Computed values

Within r2SCAN+rVV10, PdSiSeS<sub>2</sub> (C2/m) is found to have an isochoric specific heat at 298 K of 0.389 J/(g K). SrV2O6 (Pnma) was studied in r²SCAN, where its percent change of axes for 1 percent of volume (a) equals 0.22, its percent change of axes for 1 percent of volume (b) equals 0.14 and its percent change of axes for 1 percent of volume (c) equals 0.65. Within GGA-PBEsol, Rh2Ga9 (Pc) is found to have a phonon energy below which half of the resistivity at 77 K lies of 9.0 meV. Within HSE06 + SOC, electrons in SrMg2Bi2 (P-3m1) is found to have a Seebeck coefficient at 300 K (doping 1e+18 per cm³) of -174 μV/K, a Seebeck coefficient at 300 K (doping 1e+19 per cm³) of -168 μV/K, a Seebeck coefficient at 300 K (doping 1e+20 per cm³) of -120 μV/K and a Seebeck coefficient at 300 K (doping 1e+21 per cm³) of -37 μV/K.